| Formula | Space group | System | Method | Result |
|---|---|---|---|---|
| Sb<sub>2</sub>Te<sub>3</sub> | C2/m, monoclinic | missing antimony atom, 4i position, fractional coordinates 0.02, 0, 0.29 | r2SCAN+rVV10 with HSE06 band edges | zero-phonon line for hole capture in charge state 0 0.36 eV; relaxation energy for hole capture in charge state 0 0.20 eV |
| GaAl7N8 | Cm | N vacancy, site 4b at 0.15 0.25 0.17, in the growth that favours it most | r2SCAN with HSE06 band edges | formation energy at the VBM for charge state -3 19.97 eV |